Calculated properties

GGA-PBEsol run on HfZr3O8 in Amm2, -3% biaxial strain in the (001) plane finished: hole conductivity effective mass (directional harmonic mean) = 1.101 m₀, strain energy Es = 38.04 meV per atom, mean biaxial stress (tension positive) = -18.91 GPa
r²SCAN run on InTe in P-6m2, +1.5% biaxial strain in the (0001) plane finished: hole conductivity effective mass (directional harmonic mean) = 0.095 m₀ [expt.: unstrained InTe (tetragonal, I4/mcm): hole mass 0.26 m_e]
mBJ run on BaSr2Ti3O9 in P-3m1 finished: hole conductivity effective mass (directional harmonic mean) = 1.365 m₀
LDA run on Ta3VO10 in Pm, at 6 GPa finished: hole conductivity effective mass (directional harmonic mean) = 2.143 m₀
GGA-PBE run on CsRbPb₂F₆ in P4/mmm, No. 123 finished: hole conductivity effective mass (directional harmonic mean) = 0.385 m₀
GGA-PBEsol run on Sr₂HfSnO₆ in P4/mbm, No. 127 (remark: doubtful) finished: hole conductivity effective mass (directional harmonic mean) = 2.242 m₀
GGA-PBE run on Zn₂In₂O₅ in P6₃/mmc, No. 194 finished: hole conductivity effective mass (directional harmonic mean) = 2.480 m₀, isotropic shear modulus μ (Hill approximation) = 43.29 GPa, Young's modulus (Voigt–Reuss–Hill average) = 117.1 GPa, second-order elastic constant C11 = 205.2 GPa, second-order elastic constant C12 = 135.5 GPa
rev-vdW-DF2 run on SbBN₂ in P3̄m1, No. 164, +4.5% strain applied along the [0001] axis finished: hole conductivity effective mass (directional harmonic mean) = 0.587 m₀, strain energy Es = 1.804 meV per atom, axial stress under uniaxial loading (tensile positive) = 0.957 GPa
LAK run on Sr₂BiTaO₆ in R3̄, No. 148 finished: hole conductivity effective mass (directional harmonic mean) = 0.518 m₀
GGA-PBE run on ScSi₂TaO₈ in I4̄m2, No. 119, -1% strain applied along the [001] axis finished: hole conductivity effective mass (directional harmonic mean) = 2.315 m₀, strain energy Es = 1.210 meV per atom, axial stress under uniaxial loading (tensile positive) = -3.709 GPa
rSCAN run on PbAl₂ZrO₆ in I4̄2m, No. 121 finished: hole conductivity effective mass (directional harmonic mean) = 0.764 m₀
GGA-PBEsol run on t-ZrO₂ (remark: doubtful) finished: hole conductivity effective mass (directional harmonic mean) = 1.513 m₀
mBJ run on AuBiCl₄ in C2/m, No. 12 (remark: doubtful) finished: hole conductivity effective mass (directional harmonic mean) = 2.860 m₀
r²SCAN run on Li4Ti2PbSiO10 in P-4m2, on the lattice of Li4Ti2SiGeO10 finished: hole conductivity effective mass (directional harmonic mean) = 1.526 m₀
GGA-PBE run on 15R-ZnS, (0001) in-plane biaxial strain of -3% finished: hole conductivity effective mass (directional harmonic mean) = 0.430 m₀, strain energy Es = 18.01 meV per atom, mean biaxial stress (tension positive) = -4.772 GPa [expt.: unstrained ZnS (phase not stated): hole mass 0.59 m_e]
GGA-PBE run on YInN2 in R-3m finished: hole conductivity effective mass (directional harmonic mean) = 0.627 m₀